GePtSi (space group Imm2, no. 44) | GGA-PBEsol | lowest zone-center optical phonon frequency (negative if imaginary) -46.07 1/cm
FeInLa2O6 (space group R-3, no. 148), lattice parameters set to La2GaFeO6 values | DFT-LDA | net magnetic moment μ 0.50 μ_B/atom
LaLu5O12W (space group P1, no. 1) | r²SCAN (remark: doubtful) | me* 3.49 m_0
AsGeNi5 (space group P4/mmm, no. 123) | GGA-PBEsol | E_form -0.30 eV atom⁻¹
Cu2NiO4Pb (space group P2/m, no. 10) | r²SCAN (remark: not the ground state) | crystal density 7.290 g/cm^3 | average nearest-neighbour interatomic distance 1.887 Å | a-axis length 5.496 Å | lattice constant b 3.286 Å | c 6.070 Å | ∠(a, c) of the conventional cell 108.3 degrees
BrFIIn (space group R3m, no. 160) | r2SCAN+D3(BJ) | lowest zone-center optical phonon frequency (negative if imaginary) 49.65 1/cm
KInO2 (space group P63/mmc) | r²SCAN | a-axis length 3.305 Å | c 12.23 Å | crystal density 5.337 g/cm^3 | average nearest-neighbour interatomic distance 2.343 Å | min. K–1NN distance 2.707 Å | d_max from K to its first coordination shell 2.707 Å
orthorhombic tungsten monoboride, -0.5% axial strain in the [001] direction | GGA-PBEsol | lowest zone-center optical phonon frequency (negative if imaginary) 151.6 1/cm